## tetragonal K$_{2}$MgSnTe$_{4}$ [I-42m]
r²SCAN results
density: 4.35 g/cm³
energy above competing phases: -20 meV/atom
cohesive energy: 2.89 eV/atom

## NdCu2Ge2 [I4/mmm]
r²SCAN results
density: 7.94 g/cm³
energy above competing phases: -80 meV/atom
states at Fermi level: 0.24 per eV per atom

## CuHg2AlTe4 [Pmn21]
r2SCAN+rVV10 results
density: 6.79 g/cm³
energy above competing phases: 7 meV/atom
cohesive energy: 2.68 eV/atom

## orthorhombic CuIrO$_{4}$ [Cmmm]
r²SCAN results
density: 8.65 g/cm³
energy above competing phases: 20 meV/atom
cohesive energy: 4.47 eV/atom
states at Fermi level: 0.30 per eV per atom

## cubic Ir$_{2}$BeGa [Fm-3m]
r²SCAN results
density: 15.48 g/cm³
energy above competing phases: 11 meV/atom
cohesive energy: 5.75 eV/atom
states at Fermi level: 0.19 per eV per atom

## hexagonal Zr$_{5}$Sn$_{3}$C [P6$_{3}$/mcm]
r²SCAN results
density: 7.51 g/cm³
energy above competing phases: -21 meV/atom
cohesive energy: 5.86 eV/atom
states at Fermi level: 0.64 per eV per atom

## triclinic Zn$_{4}$Sn$_{4}$O$_{11}$ [P1]
r²SCAN results
density: 6.87 g/cm³
energy above competing phases: 128 meV/atom
cohesive energy: 4.20 eV/atom

## FePd2Au [P4/mmm]
r²SCAN results
density: 12.85 g/cm³
energy above competing phases: 23 meV/atom
cohesive energy: 4.21 eV/atom
states at Fermi level: 0.32 per eV per atom

## Fe5Ga2Si [P4/mmm]
r²SCAN results
density: 7.64 g/cm³
energy above competing phases: 116 meV/atom
cohesive energy: 4.26 eV/atom
states at Fermi level: 0.47 per eV per atom

## Mg16Ta7VN24 [Pm], no spin
r2SCANh results
density: 5.45 g/cm³

## Ta26Cu [Im-3m], no spin
r²SCAN results
density: 16.41 g/cm³
cohesive energy: 7.78 eV/atom
states at Fermi level: 1.086 per eV per atom

## monoclinic Tb$_{5}$NiS$_{4}$ [C2/m]
r²SCAN results
density: 7.55 g/cm³
energy above competing phases: 22 meV/atom
states at Fermi level: 0.48 per eV per atom